First-principles data

formula, case, functional, remark, result
a free-standing (-101) film of 8 cation layers cut from monoclinic (P21/c) Hf0.5Zr0.5O2, "Hf and Zr in alternate planes, with 1 × (O replaced by NH) on each face per 35 Å² cell", r2SCAN+rVV10, not checked against measurements; sensitive to the arrangement of H; the k-mesh can miss a band edge, ionization energy averaged over both surfaces 5.65 eV; electron affinity averaged over both surfaces 1.92 eV; calculated energy band gap (counting any surface states) 3.73 eV
free-standing slab model of the (110) surface of polar orthorhombic Pmn2_1 HfO2 containing 2 cation layers, "indexed on a 3.4 × 5.1 × 3.8 Å cell, bare", one-shot HSE06 on r2SCAN+rVV10 orbitals and geometries, not checked against measurements; the k-mesh can miss a band edge, ionization energy averaged over both surfaces 7.51 eV; electron affinity averaged over both surfaces 1.96 eV; calculated energy band gap (counting any surface states) 5.54 eV
unsupported slab model of β-Ga2O3(100) built from 6 cation layers of the C2/m crystal, "indexed on a 12.2 × 3.0 × 5.8 Å cell, 2×1 cell, with 1 × (O replaced by 2 F) on each face per 35 Å² cell", one-shot HSE06 on r2SCAN+rVV10 orbitals and geometries, this method missed its lab check; the k-mesh can miss a band edge, E_vac − E_VBM(bulk) averaged over both surfaces 10.41 eV
free-standing cubic (P-43m) ZrO2(111) slab with 5 cation layers, with 2 × (O replaced by 2 F) on each face per 45 Å² cell, one-shot HSE06 on r2SCAN+rVV10 orbitals and geometries, "not checked against measurements; the film left that phase as it relaxed, and what it became depends on the search; the k-mesh can miss a band edge", ionization energy averaged over both surfaces 9.93 eV; electron affinity averaged over both surfaces 3.93 eV; calculated energy band gap (counting any surface states) 6.00 eV
"unsupported w-GaN(0001) film (P6_3mc, 2 cation layers)", "2×2 cell, with 3 × (OH⁻ added on the positive face and H⁺ added on the negative face) per 35 Å² cell", one-shot HSE06 on r2SCAN+rVV10 orbitals and geometries, not checked against measurements; sensitive to the arrangement of H; the k-mesh can miss a band edge, ionisation energy EI on the P+ side 7.35 eV; ionization potential (IP) of the negative polar face 5.02 eV; E_vac − E_CBM at the positive polar face 4.02 eV; electron affinity of the negative polar surface 1.69 eV; calculated energy band gap (counting any surface states) 3.33 eV
free-standing (001) slab of polar orthorhombic (Pca21) Hf0.5Zr0.5O2 with 6 cation layers, "polar axis c, Hf and Zr in alternate planes, 1×2 cell, with 2 × (OH⁻ added on the positive face and H⁺ added on the negative face), doped with 1 La for Hf and 1 interstitial H per 53 Å² cell, dopants in the middle layers", r2SCAN+rVV10, not checked against measurements; includes a lasting rearrangement of the host; sensitive to the arrangement of H; the k-mesh can miss a band edge, ionisation energy EI on the P+ side 6.84 eV; ionization potential (IP) of the negative polar face 6.87 eV; E_vac − E_CBM at the positive polar face 2.82 eV; electron affinity of the negative polar surface 2.86 eV; calculated energy band gap (counting any surface states) 4.02 eV
freestanding MgO thin film with (100) surfaces and 8 cation layers derived from the Fm-3m rocksalt structure, "2×2 cell, with 2 × (O replaced by NH) on each face per 35 Å² cell", one-shot HSE06 on r2SCAN+rVV10 orbitals and geometries, this method missed its lab check; sensitive to the arrangement of H; the k-mesh can miss a band edge, E_vac − E_VBM(bulk) averaged over both surfaces 5.98 eV
a free-standing (001) film of 16 cation layers cut from rutile (P42/mnm) SnO2, bare, one-shot HSE06 on r2SCAN+rVV10 orbitals and geometries, this method missed its lab check; the k-mesh can miss a band edge, E_vac − E_VBM(bulk) averaged over both surfaces 7.47 eV
"unsupported w-AlN(0001) film (P6_3mc, 4 cation layers)", "2×2 cell, with 3 × (OH⁻ added on the positive face and H⁺ added on the negative face) per 33 Å² cell", r2SCAN+rVV10, not checked against measurements; sensitive to the arrangement of H; the k-mesh can miss a band edge, ionisation energy EI on the P+ side 4.84 eV; ionization potential (IP) of the negative polar face 3.61 eV; E_vac − E_CBM at the positive polar face 2.04 eV; electron affinity of the negative polar surface 0.80 eV; calculated energy band gap (counting any surface states) 2.80 eV
"a free-standing (11-20) film of 6 cation layers cut from α (corundum, R-3c) Al2O3", "indexed on a 4.8 × 4.8 × 13.0 Å cell, with 2 HCl taken up on each face per 36 Å² cell", r2SCAN+rVV10, the same calculation in HSE06 missed its lab check; sensitive to the arrangement of H; the k-mesh can miss a band edge, E_vac − E_VBM(bulk) averaged over both surfaces 8.88 eV
"unsupported w-ZnO(0001) film (P6_3mc, 4 cation layers)", "2×2 cell, with 1 × (O²⁻ added on the positive face and O²⁻ taken off on the negative face) per 36 Å² cell", r2SCAN+rVV10, not checked against measurements; the k-mesh can miss a band edge, ionisation energy EI on the P+ side 5.99 eV; ionization potential (IP) of the negative polar face 6.04 eV; E_vac − E_CBM at the positive polar face 5.56 eV; electron affinity of the negative polar surface 5.60 eV; calculated energy band gap (counting any surface states) 0.43 eV
a free-standing (001) film of 6 cation layers cut from brookite (Pbca) TiO2, "indexed on a 9.2 × 5.4 × 5.1 Å cell, with 5 HF taken up on each face per 50 Å² cell", one-shot HSE06 on r2SCAN+rVV10 orbitals and geometries, this method missed its lab check; some molecules are loosely bound and turn easily; sensitive to the arrangement of H; the k-mesh can miss a band edge, E_vac − E_VBM(bulk) averaged over both surfaces 8.39 eV